Compound, Space group, Theory, Result
URh6In, "P4/mmm, No. 123", DFT-r2SCAN, unscreened plasma energy of free electrons 4.36 eV; least unscreened plasma energy over polarisations 4.24 eV; lowest plasmon 11.25 eV; plasmonic quality −ε1/ε2 at 633 nm 0.05; sunlight absorbed by an opaque piece 34 %; daylight through a 10 nm film 13 %
MnVO4, "Pc, No. 7", r2SCAN+U, net magnetic moment 0.67 μB per atom
Li4SeS, "I4_1/amd, No. 141", DFT-r2SCAN, energy above hull 6 meV/atom; cohesive energy 3.43 eV/atom; density 2.32 g/cm³
ScAgZn4, "P6/mmm, No. 191", DFT-r2SCAN, "electrons per atom (filled shells, Sc 3d) 2.4; band centre from the Fermi level (filled shells, Sc 3d) -1.75 eV; electrons per atom (filled shells, Ag 4d) 9.8; band centre from the Fermi level (filled shells, Ag 4d) -5.22 eV; electrons per atom (filled shells, Zn 3d) 10; band centre from the Fermi level (filled shells, Zn 3d) -7.57 eV"
Sb8S3, "R-3m, No. 166", DFT-HSE06, calculated band gap with spin-orbit coupling 0.00 eV
V2Fe3Zn, "P4/mmm, No. 123", DFT-r2SCAN, net magnetic moment 0.00 μB per atom
Sr2SnSbP, P21/m, r2SCAN+rVV10, distance to the next valence band 0.42 eV
La4Rh3Pt, "Pmm2, No. 25", DFT-r2SCAN, interband ε2 (3 eV) 15; interband ε2 (5 eV) 8.8
V2IrC, "R-3m, No. 166", DFT-r2SCAN, unscreened plasma energy of free electrons 5.32 eV; least unscreened plasma energy over polarisations 3.04 eV; lowest plasmon 12.23 eV; plasmonic quality −ε1/ε2 at 633 nm 0.14; sunlight absorbed by an opaque piece 35 %; daylight through a 10 nm film 13 %
Ba2SrCu3F14, "C2/c, No. 15", DFT-r2SCAN, gap slope with pressure -11.8 meV/GPa; calculated gap slope with log volume 0.79 eV; calculated least direct gap slope with log volume 0.77 eV; log moment slope with log volume 0.03; hydrostatic bulk modulus 67.2 GPa
MgPtO3, "R3c, No. 161", DFT-r2SCAN, mean electron effective mass 1.70 electron masses
Pt4GaGe, "P4/mmm, No. 123", DFT-r2SCAN, plasma frequency 6.00 eV; rms Fermi velocity 12.6 ×10⁵ m/s; resistivity times mean free path 17.8 ×10⁻¹⁶ Ω m²; lowest plasma frequency 5.99 eV; highest plasma frequency 6.00 eV; resistivity times mean free path along best axis 17.8 ×10⁻¹⁶ Ω m²